{"formula": "orthorhombic Mg14MnFeO16", "sg": "Pmmm", "xc": "r2SCAN+U shifted to the HSE06 gap", "n (E ∥ a, λ = 589 nm)": 1.80, "refractive index n_b at 589 nm": 1.81, "refractive index along the c axis at 589 nm": 1.78}
{"formula": "tetragonal FeV2O6", "sg": "P42nm", "xc": "r2SCAN+U shifted to the HSE06 gap", "index of refraction at 589 nm for light polarized perpendicular to the c-axis": 3.30, "refractive index along the c axis at 589 nm": 3.13}
{"formula": "monoclinic K2Ag4Se3", "sg": "C2/m", "xc": "DFT-r2SCAN", "K/G": 2.56, "P-wave velocity V_P [km s⁻¹]": 3.01, "shear wave velocity [km s⁻¹]": 1.53, "Debye velocity [km s⁻¹]": 1.71, "Debye temperature θ_D [K]": 174, "minimum lattice thermal conductivity [W/m·K]": 0.39}
{"formula": "cubic Ba2CaRhO6", "sg": "Fm-3m", "xc": "r2SCAN shifted to the HSE06 gap", "long-wavelength refractive index": 2.67, "optical permittivity ε_opt": 7.11, "optical constant n at 589 nm": 2.49, "direct absorption onset at α = 1 μm⁻¹ [eV]": 1.67, "calculated absorption onset energy minus bandgap [eV]": 0.55, "direct absorption onset at α = 10 μm⁻¹ [eV]": 1.79}